| crystal | symmetry | case | functional | remark | result | experiment |
|---|---|---|---|---|---|---|
| orpiment (As2S3) | P21/c | - | r2SCAN+D3(BJ) | - | calculated minimum direct band gap 2.389 eV | As2S3 (phase not stated): smallest direct gap = 2.9 eV (single crystal, 10 K, strong direct-transition edge, optical absorption) |
| Sr2BiI | R-3m | - | PET-OMAD-S (machine-learned potential) | - | Hill-averaged shear modulus GH 12.48 GPa; modulus of elasticity (Hill average) 31.27 GPa; C11 43.13 GPa; C12 14.89 GPa; C13 13.26 GPa; C33 26.36 GPa | - |
| In2CoNiSb2 | R3m | +0.5% biaxial strain in the (10-10) plane | PBEsol | without LO-TO splitting | ω_max(Γ) 194 1/cm | - |
| NaGaSiO4 | I-4 | - | PBEsol | - | volume per atom 13.6 Å^3/atom | - |
| RbScGeBr6 | P312 | - | r2SCAN+D3(BJ) | - | average ε∞ 3.590; orientationally averaged refractive index in the long-wavelength limit 1.895; optical birefringence (extraordinary minus ordinary) -0.267 | - |
| AuPbCl3 | Pm | - | optB86b-vdW | - | heat of formation -0.81 eV per atom | - |
| SrLuCuSe2S | Cmc21 | - | PBEsol | - | volume per atom 22.2 Å^3/atom | - |
| Sr3GeO5 | P-43m | - | HSE06 | - | lattice parameter along the a axis 5.309 Å; ρ_calc 4.611 g/cm³; mean NN distance 2.112 Å; minimum first-shell coordination distance d_min of O 1.750 Å; longest O–X distance (X = first-shell neighbor) 2.848 Å | - |
| GeSiCSn | P3m1 | at 10 GPa | MS-B86bl | - | volume per atom 17.1 Å^3/atom | - |
| GaAlS2Se | Cm | (100) biaxial strain, ε = +0.5% | r2SCAN | - | frequency of the lowest Γ-point optical mode (negative values denote imaginary frequencies) 92.17 1/cm; average ε∞ 5.255; orientationally averaged refractive index in the long-wavelength limit 2.292 | - |
| MgZn2N2 | P-3m1 | ε_biax = +2% in the (0001) plane, all other strains zero | PET-OMat-S+D3(BJ) (machine-learned potential) | - | E(ε) − E(0) 9.359 meV atom⁻¹; mean in-plane stress σ∥ (positive = tensile) 6.655 GPa | - |
| HfTaS3Se | P3m1 | - | r2SCAN | - | DOS near EF (about ±0.2 eV) 0.358 states/eV per atom | - |
| BiTe3 | P4/mmm | - | r2SCAN | - | average Fermi velocity 11.67 10⁵ m/s | - |
| ScHfZr2 | P4/mmm | - | HSE06 | - | calculated band gap 0.00 eV | - |
| SrCeHg2 | P4/mmm | - | LDA | - | net spin moment 0.24 Bohr magnetons per atom | - |
| ZnGeAs2 | R3m | - | PBEsol | doubtful | ab-plane electron-phonon resistivity at 300 K 49.88 μΩ-cm; e-ph resistivity at 300 K (I ∥ c) 80.96 μΩ-cm; electron-phonon coupling constant λ 0.228; electron mean free path λ (300 K) 10.47 nm | - |
| Hf4BN3 | Pm-3m | - | r2SCAN | - | DOS near EF (about ±0.2 eV) 0.262 states/eV per atom | - |
| TaNb2W2Mo | Cmmm | - | SG4 | without LO-TO splitting | ω_max(Γ) 243 1/cm | - |
| TiV3 | Fm-3m | - | WC | - | DOS near EF (about ±0.2 eV) 1.990 states/eV per atom; average Fermi velocity 3.229 10⁵ m/s | - |
| ordered Sr0.5Ca0.5Br | R-3m | +3% [1-100] uniaxial strain, lateral dimensions fixed | r2SCAN | - | mean NN distance 3.095 Å; minimum first-shell coordination distance d_min of Br 3.052 Å; longest Br–X distance (X = first-shell neighbor) 3.224 Å | - |
| Li4BaN2 | I41/amd | - | PET-OMAD-S (machine-learned potential) | - | heat of formation -0.46 eV per atom | - |
| InScMo2O8 | P-3m1 | - | TM | - | harmonic mean of the directional hole effective masses 1.407 m_e | - |
| Sn3Pb3Si2 | P3m1 | -0.5% biaxial strain in the (0001) plane | r2SCAN | - | strain component in the direction normal to (0001) 0.348 % | - |
| TiRuAl2 | P-6m2 | - | BEEF-vdW | - | frequency of the lowest Γ-point optical mode (negative values denote imaginary frequencies) 135.3 1/cm | - |